{"compound": "tetragonal HfWO5", "space_group": "I4mm", "method": "LDA", "remark": "doubtful", "energy of formation [eV per atom]": -2.9}
{"compound": "monoclinic Si4GeSn3", "space_group": "P2", "system": "uniaxial [010] strain of +2%", "method": "vdW-DF", "computed band gap [eV]": 0.0}
{"compound": "rhombohedral AgCuCl2", "space_group": "R-3m", "system": "P = 4 GPa", "method": "PBEsol", "volume [Å³ per atom]": 17}
{"compound": "Fe2PtPdNi8", "space_group": "P2/m", "method": "LDA", "remark": "doubtful: it includes the strain energy of another functional's geometry", "energy of formation [eV per atom]": 0.0}
{"compound": "NbW2Mo", "space_group": "Pm", "method": "PET-OMAD-S (machine-learned potential)", "energy relative to the P2/m order [meV/atom]": -0.820}
{"compound": "Cs2Tl2Br3F3", "space_group": "R3m", "method": "LDA", "volume [Å³ per atom]": 27}
{"compound": "tetragonal Ni6MgAlC2", "space_group": "P4/mmm", "system": "P = 5 GPa", "method": "r2SCAN", "density of states within about 0.2 eV of the Fermi level [states/eV per atom]": 0.509}
{"compound": "hexagonal BaIn2SbP", "space_group": "P63mc", "method": "PBE", "elastic constant C33 [GPa]": 68.92, "elastic constant C44 [GPa]": 23.60, "longitudinal speed of sound in a polycrystal [km/s]": 3.602, "hole mass (harmonic mean over directions) [m_e]": 0.254}